First-principles data

| crystal | space group | case | theory | net moment [μB per atom] |
|---|---|---|---|---|
| Rb4NiO4 | C2/m | (010) surface, 12.7 Å film | r2SCAN+rVV10 | 0.2 |
| Ca2CuFeO3S | - | (100) film, about 8 Å thick, with Co for the outermost Fe | optPBE-vdW | 0.5 |